According to r²SCAN, cubic ScRhPdZn (F-43m, cubic) has an interband ε2 (0.5 eV) of 76, an interband ε2 (0.75 eV) of 41, an interband ε2 (1 eV) of 33, an interband ε2 (1.25 eV) of 32, an interband ε2 (1.5 eV) of 25 and an interband ε2 (2 eV) of 16.